Simulation summary

orthorhombic yttrium orthoferrite was studied in r²SCAN+U, where its ⟨V_Bader⟩(Y) equals 12.1 Å3, its ⟨V_Bader⟩(Fe) equals 7.3 Å3 and its ⟨V_Bader⟩(O) equals 12.3 Å3.

Sb2AsTe in R-3m was studied in r²SCAN+rVV10, where its ⟨V_Bader⟩(Sb) equals 26.5 Å3, its ⟨V_Bader⟩(As) equals 24.4 Å3 and its ⟨V_Bader⟩(Te) equals 32.0 Å3.

Within r²SCAN, LaY₂Rh in No. 63 is found to have a ⟨V_Bader⟩(La) of 31.4 Å3, a ⟨V_Bader⟩(Y) of 24.6 Å3 and a ⟨V_Bader⟩(Rh) of 35.2 Å3.

Within r²SCAN, CaGeIrO₆ in No. 163 is found to have a ⟨V_Bader⟩(Ca) of 12.2 Å3, a ⟨V_Bader⟩(Ge) of 6.1 Å3, a ⟨V_Bader⟩(Ir) of 10.8 Å3 and a ⟨V_Bader⟩(O) of 13.6 Å3.

Within r²SCAN+U, ordered ZnW₀.₅Mo₀.₅O₃ in No. 14 is found to have a ⟨V_Bader⟩(Zn) of 9.3 Å3, a ⟨V_Bader⟩(W) of 9.7 Å3, a ⟨V_Bader⟩(Mo) of 12.2 Å3 and a ⟨V_Bader⟩(O) of 11.3 Å3.

LaY₂Au₂Zn₂Si₄ in No. 71 was studied in r²SCAN, where its ⟨V_Bader⟩(La) equals 22.0 Å3, its ⟨V_Bader⟩(Y) equals 16.5 Å3, its ⟨V_Bader⟩(Au) equals 21.7 Å3, its ⟨V_Bader⟩(Zn) equals 19.3 Å3 and its ⟨V_Bader⟩(Si) equals 20.0 Å3.

NbNi₂Pt₆ in No. 12 was studied in r²SCAN, where its ⟨V_Bader⟩(Nb) equals 11.2 Å3, its ⟨V_Bader⟩(Ni) equals 10.6 Å3 and its ⟨V_Bader⟩(Pt) equals 16.4 Å3.

Yb₆TeO₁₂ in No. 148 was studied in r²SCAN, where its ⟨V_Bader⟩(Yb) equals 12.2 Å3, its ⟨V_Bader⟩(Te) equals 8.7 Å3 and its ⟨V_Bader⟩(O) equals 13.6 Å3.

Nb₁₂WAl₃ in No. 47 was studied in r²SCAN, where its ⟨V_Bader⟩(Nb) equals 17.5 Å3, its ⟨V_Bader⟩(W) equals 21.9 Å3 and its ⟨V_Bader⟩(Al) equals 15.9 Å3.

Sr2AgAl3Ge4 in P-4m2 was studied in r²SCAN, where its ⟨V_Bader⟩(Sr) equals 19.4 Å3, its ⟨V_Bader⟩(Ag) equals 22.3 Å3, its ⟨V_Bader⟩(Al) equals 11.1 Å3 and its ⟨V_Bader⟩(Ge) equals 30.5 Å3.

Within r²SCAN+rVV10, Li₂Pd(OH)₆·2H₂O in No. 14 is found to have a ⟨V_Bader⟩(Li) of 3.0 Å3, a ⟨V_Bader⟩(Pd) of 10.8 Å3, a ⟨V_Bader⟩(O) of 15.3 Å3 and a ⟨V_Bader⟩(H) of 1.7 Å3.

Within r²SCAN, LaY₅Sc₂ in No. 55 is found to have a ⟨V_Bader⟩(La) of 39.4 Å3, a ⟨V_Bader⟩(Y) of 30.5 Å3 and a ⟨V_Bader⟩(Sc) of 30.3 Å3.

Within r²SCAN+U, MgIn₂VO₆ in No. 1 is found to have a ⟨V_Bader⟩(Mg) of 4.7 Å3, a ⟨V_Bader⟩(In) of 11.9 Å3, a ⟨V_Bader⟩(V) of 7.0 Å3 and a ⟨V_Bader⟩(O) of 12.8 Å3.

SrCo₂Zn₉ in No. 141 was studied in r²SCAN, where its ⟨V_Bader⟩(Sr) equals 18.2 Å3, its ⟨V_Bader⟩(Co) equals 14.3 Å3 and its ⟨V_Bader⟩(Zn) equals 15.3 Å3.

Within r²SCAN+U+rVV10, Rb₃FeBr₅ in No. 72 is found to have a ⟨V_Bader⟩(Rb) of 28.4 Å3, a ⟨V_Bader⟩(Fe) of 14.2 Å3 and a ⟨V_Bader⟩(Br) of 41.5 Å3.

LaNi₃CuZn in No. 10 was studied in r²SCAN, where its ⟨V_Bader⟩(La) equals 20.1 Å3, its ⟨V_Bader⟩(Ni) equals 13.6 Å3, its ⟨V_Bader⟩(Cu) equals 14.1 Å3 and its ⟨V_Bader⟩(Zn) equals 13.7 Å3.